Computed values

AgCu2GaSe4 (I-42m, #121) | PBEsol+DMFT | maximum long-time d-shell magnetic moment in the paramagnetic phase: 0.006 Bohr magnetons | maximum equal-time d-shell moment: 0.268 Bohr magnetons | quasiparticle mass enhancement: 1.000
SrRh4P3 (P4/mmm, #123), +2.4% [110]/[001] shear strain | PBEsol+DMFT | maximum long-time d-shell magnetic moment in the paramagnetic phase: 0.000 Bohr magnetons | maximum equal-time d-shell moment: 1.198 Bohr magnetons | quasiparticle mass enhancement: 1.059
IrCoNi2Al4 (Pmm2, #25) | PBEsol+DMFT | maximum long-time d-shell magnetic moment in the paramagnetic phase: 0.227 Bohr magnetons | maximum equal-time d-shell moment: 1.342 Bohr magnetons | quasiparticle mass enhancement: 1.276
MoPt2Se4Te2 (Cm, #8) | PBEsol+DMFT | maximum long-time d-shell magnetic moment in the paramagnetic phase: 0.648 Bohr magnetons | maximum equal-time d-shell moment: 1.887 Bohr magnetons | quasiparticle mass enhancement: 1.391
Ir3Fe3Pd (Cmcm, #63), P = 9 GPa | PBEsol+DMFT | maximum long-time d-shell magnetic moment in the paramagnetic phase: 2.171 Bohr magnetons | maximum equal-time d-shell moment: 2.554 Bohr magnetons
Cr2MoS2Se4 (P3m1) | PBEsol+DMFT | maximum long-time d-shell magnetic moment in the paramagnetic phase: 0.105 Bohr magnetons | maximum equal-time d-shell moment: 2.025 Bohr magnetons
Lu2IrCo (P4/mmm) | PBEsol+DMFT | maximum long-time d-shell magnetic moment in the paramagnetic phase: 0.445 Bohr magnetons | maximum equal-time d-shell moment: 1.484 Bohr magnetons | quasiparticle mass enhancement: 1.763
W2Fe3P (P63/mmc) | PBEsol+DMFT | maximum long-time d-shell magnetic moment in the paramagnetic phase: 0.505 Bohr magnetons | maximum equal-time d-shell moment: 1.797 Bohr magnetons | quasiparticle mass enhancement: 1.527
Cr3Te4 (R-3, #148) | PBEsol+DMFT | maximum long-time d-shell magnetic moment in the paramagnetic phase: 0.229 Bohr magnetons | maximum equal-time d-shell moment: 1.974 Bohr magnetons | quasiparticle mass enhancement: 1.218
Ba2SrRuO6 (I4/m, #87) | PBEsol+DMFT | maximum long-time d-shell magnetic moment in the paramagnetic phase: 1.491 Bohr magnetons | maximum equal-time d-shell moment: 2.125 Bohr magnetons | quasiparticle mass enhancement: 2.312
Mg3HfTi2Ag6 (Cmmm, #65), uniaxial strain ε = +2% along [100] | PBEsol+DMFT | maximum long-time d-shell magnetic moment in the paramagnetic phase: 0.795 Bohr magnetons | maximum equal-time d-shell moment: 1.823 Bohr magnetons | quasiparticle mass enhancement: 1.564
Cu2NiSiSe4 (Pmn21) | PBEsol+DMFT | maximum long-time d-shell magnetic moment in the paramagnetic phase: 0.596 Bohr magnetons | maximum equal-time d-shell moment: 1.045 Bohr magnetons | quasiparticle mass enhancement: 1.709
Ta3Nb2CrC6 (P3m1, #156) | PBEsol+DMFT | maximum long-time d-shell magnetic moment in the paramagnetic phase: 1.345 Bohr magnetons | maximum equal-time d-shell moment: 2.243 Bohr magnetons | quasiparticle mass enhancement: 2.459
MgLa3Ru (Pm-3m, #221), at the lattice parameters of MgLa3Fe | PBEsol+DMFT | maximum long-time d-shell magnetic moment in the paramagnetic phase: 0.033 Bohr magnetons | maximum equal-time d-shell moment: 1.430 Bohr magnetons | quasiparticle mass enhancement: 1.010
Fe7Al2 (P-3m1, #164), P = 5 GPa | PBEsol+DMFT | maximum long-time d-shell magnetic moment in the paramagnetic phase: 2.193 Bohr magnetons | maximum equal-time d-shell moment: 2.523 Bohr magnetons
Zr2FeCoNi2GaAl (Pmm2, #25) | PBEsol+DMFT | maximum long-time d-shell magnetic moment in the paramagnetic phase: 0.765 Bohr magnetons | maximum equal-time d-shell moment: 1.832 Bohr magnetons | quasiparticle mass enhancement: 1.731
V3Al (P63/mmc, #194) | PBEsol+DMFT | maximum long-time d-shell magnetic moment in the paramagnetic phase: 0.424 Bohr magnetons | maximum equal-time d-shell moment: 1.929 Bohr magnetons | quasiparticle mass enhancement: 1.443
Au5NiP (P4/mmm, #123) | PBEsol+DMFT | maximum long-time d-shell magnetic moment in the paramagnetic phase: 0.620 Bohr magnetons | maximum equal-time d-shell moment: 0.997 Bohr magnetons
Zr3Pd2PtIn3 (P-62m, #189) | PBEsol+DMFT | maximum long-time d-shell magnetic moment in the paramagnetic phase: 0.024 Bohr magnetons | maximum equal-time d-shell moment: 0.802 Bohr magnetons | quasiparticle mass enhancement: 1.006
Mn2FePd6 (Fmmm, #69), +4.5% [100]/[010] shear strain | PBEsol+DMFT (remark: not the ground state) | maximum long-time d-shell magnetic moment in the paramagnetic phase: 3.946 Bohr magnetons | maximum equal-time d-shell moment: 4.042 Bohr magnetons
Fe4Pt6CoNi (P4/mmm, #123), P = 8 GPa | PBEsol+DMFT | maximum long-time d-shell magnetic moment in the paramagnetic phase: 2.425 Bohr magnetons | maximum equal-time d-shell moment: 2.722 Bohr magnetons
Fe3Au5 (P2/m) | PBEsol+DMFT (remark: not the ground state) | maximum long-time d-shell magnetic moment in the paramagnetic phase: 2.761 Bohr magnetons | maximum equal-time d-shell moment: 2.860 Bohr magnetons
Mn2Fe2Ni3 (R3m, #160), P = 10 GPa | PBEsol+DMFT | maximum long-time d-shell magnetic moment in the paramagnetic phase: 1.247 Bohr magnetons | maximum equal-time d-shell moment: 2.343 Bohr magnetons | quasiparticle mass enhancement: 2.040
hexagonal Ni3N | PBEsol+DMFT | maximum long-time d-shell magnetic moment in the paramagnetic phase: 0.101 Bohr magnetons | maximum equal-time d-shell moment: 1.073 Bohr magnetons | quasiparticle mass enhancement: 1.544
ZrMn2 (Fd-3m) | PBEsol+DMFT | maximum long-time d-shell magnetic moment in the paramagnetic phase: 1.209 Bohr magnetons | maximum equal-time d-shell moment: 2.398 Bohr magnetons | quasiparticle mass enhancement: 2.386
HfZrV6N8 (Fmmm) | PBEsol+DMFT | maximum long-time d-shell magnetic moment in the paramagnetic phase: 0.768 Bohr magnetons | maximum equal-time d-shell moment: 1.897 Bohr magnetons | quasiparticle mass enhancement: 1.880
CoNi2Pd (P4/mmm, #123), -1% biaxial strain parallel to (001) | PBEsol+DMFT | maximum long-time d-shell magnetic moment in the paramagnetic phase: 1.318 Bohr magnetons | maximum equal-time d-shell moment: 1.778 Bohr magnetons | quasiparticle mass enhancement: 2.794
GeMo2C2Sn (I-4m2, #119) | PBEsol+DMFT | maximum long-time d-shell magnetic moment in the paramagnetic phase: 0.262 Bohr magnetons | maximum equal-time d-shell moment: 1.801 Bohr magnetons | quasiparticle mass enhancement: 1.183
IrNiGe2Si2 (R-3m) | PBEsol+DMFT | maximum long-time d-shell magnetic moment in the paramagnetic phase: 0.029 Bohr magnetons | maximum equal-time d-shell moment: 0.988 Bohr magnetons | quasiparticle mass enhancement: 1.038
ZrMn6GaPb5 (P-6m2, #187), at the lattice parameters of ZrMn6GaGe5 | PBEsol+DMFT | maximum long-time d-shell magnetic moment in the paramagnetic phase: 1.590 Bohr magnetons | maximum equal-time d-shell moment: 2.383 Bohr magnetons
C6H12N2PdS4 (P-1) | PBEsol+DMFT | maximum long-time d-shell magnetic moment in the paramagnetic phase: 0.011 Bohr magnetons | maximum equal-time d-shell moment: 0.798 Bohr magnetons
Nb4ZrC4 (I4/m) | PBEsol+DMFT | maximum long-time d-shell magnetic moment in the paramagnetic phase: 0.062 Bohr magnetons | maximum equal-time d-shell moment: 1.662 Bohr magnetons | quasiparticle mass enhancement: 1.048